DFT results

Q: What does HSE06+BSE give for MgZnO2 (space group P3m1) (2 + 2 superlattice)?
A: The n(589 nm) with excitonic effects is 1.967.

Task: estimate the HSE06+BSE result for MgAl$_2$Se$_2$S$_2$ (space group C2, no. 5) (superlattice with 1/1 periodicity).
Answer: n(589 nm) with excitonic effects 2.473

Q: What does HSE06+BSE give for cubic BaZrO$_3$?
A: The n(589 nm) with excitonic effects is 2.222.

Task: estimate the HSE06+BSE result for Lu$_2$H$_2$ClI$_3$ (space group P3m1, no. 156).
Answer: n(589 nm) with excitonic effects 2.488